Simulation summary

| Formula | System | Functional | Remark | Energy of the transition state relative to the neutral site alone and a free H atom [eV] |
|---|---|---|---|---|
| intact Si–O bond near the amorphous SiO2/amorphous InGaZnO4 interface | 0.4 Å into the amorphous InGaZnO4 from interface 1, total charge 0, reaction: among the atoms of Si-O + a free H atom, a step that breaks In-O, In-O and Zn-O and forms In-O, Zn-O, Zn-O and O-H | RPBE | one path at one site in one model; a more direct path may be much lower; not checked against measurements | 0.83 |
| a regular Si-O bond near the interface of amorphous La2O3 on amorphous SiO2 | 2.7 Å into the amorphous SiO2 from interface 1, total charge 0, reaction: Si-O + a free H atom → Si• + H-O | RPBE | one path at one site in one model; an end point may not be fully relaxed; may include a change elsewhere in the stack; more than one step, with one saddle converged; no saddle lies above both ends; not checked against measurements | 0.44 |